Calculated properties

[PET-OMAD-S+D3(BJ) (machine-learned potential)] LiAgGa₂S₄ in I4̄: elastic constant C44 = 28.33 GPa, highest zone-centre vibration of the computed cell = 406.3 cm⁻¹, Poisson's ratio (Hill average) = 0.345, longitudinal speed of sound in a polycrystal = 4.672 km/s, transverse speed of sound in a polycrystal = 2.270 km/s, elastic Debye temperature = 281.8 K
[HSE06+D3(BJ)] Ta₂WMoS₈ in Imm2, arsenic substituting for sulfur (As_S) (site 4 of 4), 1-in-16 replacement: substitution energy = 2.22 eV